DFT results

At the r²SCAN level, InVO₄ (C2/m) shows an electron effective mass along b of 0.66 m_e, an effective electron mass at 15° to the [101] direction of 14 m_e and an effective electron mass at 20° to the [101̄] direction of 40 m_e.
At the r²SCAN level, FrHgF₃ (Pm3̄m) shows a theoretical lowest direct bandgap of 3.07 eV, a theoretical band gap with SOC of 1.06 eV and a theoretical spin-orbit-corrected direct band-gap energy of 2.71 eV.
At the r²SCAN level, Ti₂FePt₉ (P4/mmm) shows a (ρλ)_max (worst transport axis) of 28.0 ×10⁻¹⁶ Ω m².
According to r2SCAN+rVV10 shifted to the HSE06 gap, C₁₄H₁₇NO₆S (P1̄) has a 589 nm refractive index along an indicatrix axis inclined at 35° to a of 1.55, a refractive index at 589 nm for light polarized at 28° to b of 1.76 and a n (λ = 589 nm, E at 27° to c) of 2.08.